Calculated properties

Q: What does rev-vdW-DF2 give for neutral antisite Te on the W sublattice (Te_{W}) in monoclinic NbWS3Te (Pm) (36-atom host supercell)?
A: The electronic DOS in a window of about ±0.4 eV centered on the Fermi energy is 0.435 states/eV per atom.

Task: estimate the r²SCAN+SOC result for substitutional Ti on the Sc site (Ti_{Sc}) in tetragonal Sc-Rh-Pt compound ScRh2Pt (P4/mmm) (1 of 8 replaced).
Answer: electronic DOS in a window of about ±0.4 eV centered on the Fermi energy 0.805 states/eV per atom

Task: estimate the DFT-PBEsol result for monoclinic lanthanum iron cobalt germanide (La2FeCoGe4) (Pm).
Answer: electronic DOS in a window of about ±0.4 eV centered on the Fermi energy 0.814 states/eV per atom, degree of spin polarisation around EF -22.94 % and largest on-site spin moment 1.103 μB

Task: estimate the WC result for Cd substituting for Ti in Ti2Ag (I4/mmm) (25% Cd).
Answer: electronic DOS in a window of about ±0.4 eV centered on the Fermi energy 1.022 states/eV per atom

Task: estimate the DFT-HSE06 result for LaYRh2Ge4 (C2/m).
Answer: electronic DOS in a window of about ±0.4 eV centered on the Fermi energy 0.296 states/eV per atom

Task: estimate the DFT-HSE06 result for neutral antisite Sb on the Ge sublattice (Sb_{Ge}) in orthorhombic Zr5Ge2Sb (Fmmm) (32-atom host supercell).
Answer: electronic DOS in a window of about ±0.4 eV centered on the Fermi energy 0.636 states/eV per atom

Task: estimate the DFT-PBEsol result for Al substituting for Co (next to 4 Mn and 8 Ni) in MnFeCo2Ni4 (P4/mmm) (1 in 8).
Answer: electronic DOS in a window of about ±0.4 eV centered on the Fermi energy 1.012 states/eV per atom, degree of spin polarisation around EF -7.10 %, cell spin magnetic moment 41.58 μB and largest on-site spin moment 2.897 μB

Task: estimate the DFT-r2SCAN result for substitutional P on the N site (P_{N}) (site 1 of 3) in monoclinic scandium hafnium nitride (ScHf4N5) (C2/m) (1 of 15 replaced).
Answer: electronic DOS in a window of about ±0.4 eV centered on the Fermi energy 0.272 states/eV per atom

Task: estimate the DFT-HSE06 result for the neutral Pt vacancy (V_{Pt}) in hexagonal Ca-Pt-Al compound Ca2PtAl3 (P63/mmc) (36-atom host supercell).
Answer: electronic DOS in a window of about ±0.4 eV centered on the Fermi energy 0.303 states/eV per atom

Task: estimate the v2-sregTM result for the neutral W vacancy (Vac_{W}) (15-fold site) in rhombohedral V-W compound V8W5 (R-3m) (52-atom host supercell).
Answer: electronic DOS in a window of about ±0.4 eV centered on the Fermi energy 0.976 states/eV per atom

Q: What does HSE12s give for hexagonal Nb-Mn-Rh compound Nb2Mn3Rh (P63/mmc) (remark: doubtful: it relaxed to a cell whose proportions differ from the given one's by over 8%)?
A: The electronic DOS in a window of about ±0.4 eV centered on the Fermi energy is 0.565 states/eV per atom.

Task: estimate the LDA+SOC result for Os substituting for Fe in FeSi (Pm-3m) (12.5% Os).
Answer: electronic DOS in a window of about ±0.4 eV centered on the Fermi energy 0.444 states/eV per atom

Q: What does DFT-PBEsol give for neutral interstitial O (O_{i}) in hexagonal Zr4C2SbAs (P-6m2) (32-atom host supercell)?
A: The electronic DOS in a window of about ±0.4 eV centered on the Fermi energy is 0.407 states/eV per atom.

Task: estimate the PBEsol+SOC result for substitutional Ru on the Rh site (Ru_{Rh}) (next to 6 Al and 3 U) in hexagonal U-Rh-Al compound URhAl (P-62m) (Ru doping level: 11.1%).
Answer: electronic DOS in a window of about ±0.4 eV centered on the Fermi energy 1.710 states/eV per atom, cell spin magnetic moment 12.83 μB, largest on-site spin moment 1.399 μB and max. abs. orbital moment on a single atom 1.493 μB

Q: What does HSEsol give for a neutral H interstitial in Sr8AsP5 (I-4) (28-atom cell)?
A: The electronic DOS in a window of about ±0.4 eV centered on the Fermi energy is 0.612 states/eV per atom.

Q: What does DFT-r2SCAN give for a neutral Mg interstitial in Ca2MgPt7P3 (I-4m2) (26-atom cell)?
A: The electronic DOS in a window of about ±0.4 eV centered on the Fermi energy is 0.291 states/eV per atom.

Task: estimate the r²SCAN-L result for substitutional Be on the Al site (Be_{Al}) in gamma′-Pt3Al (1 of 8 replaced).
Answer: electronic DOS in a window of about ±0.4 eV centered on the Fermi energy 0.651 states/eV per atom

Q: What does DFT (LDA) give for Pd6AuSn12 (R-3) (remark: doubtful)?
A: The electronic DOS in a window of about ±0.4 eV centered on the Fermi energy is 0.482 states/eV per atom.

Q: What does HSEsol give for substitutional P on the S site (P_{S}) (next to 1 Mo and 2 W) in orthorhombic tin tungsten molybdenum sulfide (SnW2MoS8) (Pmm2) (1 of 16 replaced)?
A: The electronic DOS in a window of about ±0.4 eV centered on the Fermi energy is 0.198 states/eV per atom.

Task: estimate the DFT-PBEsol result for the neutral Al vacancy (V_{Al}) (site 2 of 2) in tetragonal Ti-Ta-Ru-Al compound TiTaRu4Al2 (P4/mmm) (32-atom host supercell).
Answer: electronic DOS in a window of about ±0.4 eV centered on the Fermi energy 0.718 states/eV per atom

Q: What does DFT-PBEsol give for the neutral Si self-interstitial (Si_{i}) in tetragonal calcium zinc silicide (CaZn4Si3) (P4/mmm) (32-atom host supercell)?
A: The electronic DOS in a window of about ±0.4 eV centered on the Fermi energy is 0.231 states/eV per atom.

Q: What does DFT-PBEsol give for a neutral Ag-on-Sc antisite (8-fold site) in Sc4PdAg3 (P4/mmm) (32-atom cell)?
A: The electronic DOS in a window of about ±0.4 eV centered on the Fermi energy is 0.874 states/eV per atom.

Q: What does vdW-DF3-opt2 give for substitutional Sc on the Hf site (Sc_{Hf}) in orthorhombic ordered Hf0.5Ti0.5Te2 (Imma) (1 of 4 replaced)?
A: The electronic DOS in a window of about ±0.4 eV centered on the Fermi energy is 0.395 states/eV per atom.

Task: estimate the DFT (LDA) result for orthorhombic gold indium antimonide (Au4In3Sb) (Pmm2).
Answer: electronic DOS in a window of about ±0.4 eV centered on the Fermi energy 0.357 states/eV per atom